Simulation summary

We ran DFT-r2SCAN on NiCr2GeO6 (R3) and found that its theoretical E_g is 2.45 eV.

When RbBF4 (I-42m) is calculated with DFT-r2SCAN, the crystallographic density D_x is 2.71 g/cm3, the energy above the convex hull of competing phases is 26 meV atom⁻¹ and the cohesive energy (E_coh) is 4.97 eV per atom.

We ran r2SCAN+rVV10 on CsGaSnTe4 (P4/nbm) and found that its theoretical E_g is 0.87 eV.

When rhombohedral ErOF is calculated with DFT-HSE06 (remark: 4f levels left out), the theoretical minimum direct energy gap is 6.91 eV.

When SrEuNb2O6 (Imm2) is calculated with DFT-r2SCAN, the ΔE_f is -3.08 eV per atom.

We ran DFT-HSE06 on PbLuO2Cl (P21/m) and found that its ΔE_f is -2.38 eV per atom.

We ran DFT-PBE on Heusler Ru2TaGa and found that its ΔE_f is -0.56 eV per atom.

When La4O4Te3I4 (P2) is calculated with r2SCAN+rVV10, the crystallographic density D_x is 5.40 g/cm3, the energy above the convex hull of competing phases is 42 meV atom⁻¹ and the cohesive energy (E_coh) is 5.22 eV per atom.